{"formula": "YTaN₂", "sg": "P6₃/mmc", "xc": "r2SCAN", "formation energy from the elements [eV atom⁻¹]": -1.6}